First-principles data

crystal  case  method  remark  result
Al2SiO5 in the amorphous state  one Kr atom, at one cell's bottleneck, in a ring of 4 Al, 2 Si and 6 O atoms, centred 1.93 Å from the nearest atom of the undisturbed glass, closest contact Kr to O 2.62 Å, at the transition state  r2SCAN+rVV10  a learned potential made the glass; bonds of the glass change; one of the path's saddles is unconfirmed, so the barrier may be too low  atoms-in-molecules (AIM) charge on krypton -0.02 e; maximum displacement magnitude among the glass matrix atoms 1.09 Å; strain energy stored in the glass 1.43 eV; strain energy remaining after removal of the gas 0.21 eV
uncoated GaN(10-10) substrate  ordered monolayer of the sulfonic acid C10H5F17O3S (R-SO3H → RSO3* + H*, R = 1H,1H,2H,2H-perfluorodecyl, H* on a surface anion), grafting density 3.04 molecules/nm², 1 per simulation cell  rev-vdW-DF2  this kind of calculation missed its lab check; such tilts were far too large  tail-group tilt (from surface normal) 39 deg
a Si dangling bond (backed by three O) with added O near the interface of SiO2 on Si0.75Ge0.25(001) strained to Si  3.6 Å into the amorphous SiO2 from interface 2  HISS  one site in one model; the site was built around H, so may be tight; a lower structure may be missing; the passivant also bonds to other atoms; not checked against measurements  energy change upon passivation, with atoms supplied by or released as O2 molecules and the Fermi energy at the center of the Si0.75Ge0.25 bandgap (negative when exothermic) -3.28 eV; passivation reaction energy (negative if exothermic) from H2O, releasing H2 (Fermi level at mid-gap of Si0.75Ge0.25) -0.52 eV
periclase (magnesium oxide)  Mg-site Ga neighboring Mg-site Li, charge -1, spin 1/2, about C2v symmetry, nucleus: Mg with 6 O at 2.02 to 2.11 Å, 4.36 Å from the atom with the most spin, mean of 2 alike  HSE06 hybrid DFT  this charge is never the stable one  ²⁵Mg quadrupolar coupling constant CQ -5.15 MHz; η_EFG 0.00; integrated spin magnetization in the atom's Voronoi volume 0.009 electrons; integrated s spin density inside the atomic PAW sphere 0.003 electrons; atomic p spin population ρp (PAW sphere) 0.002 electrons; integrated d spin density inside the atomic PAW sphere 0.001 electrons